DFT results

At the r2SCAN+rVV10 level, HfZrBr4F2 [P2/m] shows a density ρ of 5.21 g/cm³, an energy relative to the most stable decomposition products of 33 meV atom⁻¹ and a cohesive energy of the solid of 4.85 eV/atom.

At the r2SCAN+rVV10 level, V3CAs [Cmcm] shows a density ρ of 6.70 g/cm³, a cohesive energy of the solid of 5.74 eV/atom and a DOS at the Fermi level of 0.65 per eV per atom.

According to r2SCAN+U, Cs4Mn3V4O15 [C2/m] has a largest atomic magnetic moment of 4.28 μB, a spontaneous magnetization of 0.00 T and an energy of the lowest non-ferromagnetic order relative to the ferromagnetic state of -2 meV per magnetic atom.

According to r2SCAN, RbNb2O4 [Pmm2] has a largest atomic magnetic moment of 0.09 μB, a spontaneous magnetization of 0.03 T, a spin polarization ratio at the Fermi energy (absolute value) of 37 % and an energy of the lowest non-ferromagnetic order relative to the ferromagnetic state of 12 meV per magnetic atom.

At the PBE level, Er3Ir11B4 [Cmmm] shows a modulus of elasticity in shear of 103.6 GPa and an elastic modulus of 272 GPa.

At the r2SCAN level, Mo2RuB2 [Pnnm] shows a density ρ of 9.49 g/cm³, an energy relative to the most stable decomposition products of 15 meV atom⁻¹, a cohesive energy of the solid of 6.39 eV/atom and a DOS at the Fermi level of 0.64 per eV per atom.

At the r2SCAN level, RbFeVS4 [I-4] shows a density ρ of 2.93 g/cm³, an energy relative to the most stable decomposition products of 34 meV atom⁻¹ and a cohesive energy of the solid of 4.15 eV/atom.

At the r2SCAN+rVV10 level, Na2PdBr5 [P-1] shows an E_f of -1.05 eV/atom.

According to r2SCAN, BaAuGa3 [I4mm] has an E_f of -0.58 eV/atom.

According to r2SCAN, Li14Ba2Pt3 [R32] has a magnetic moment of 0.00 Bohr magnetons per atom.

At the r2SCAN level, CsFeNbSe4 [I-4] shows an energy of the lowest non-ferromagnetic order relative to the ferromagnetic state of -7 meV per magnetic atom.

According to PBE, Au2TiGa [Fm-3m] has a magnetic moment of 0.00 Bohr magnetons per atom.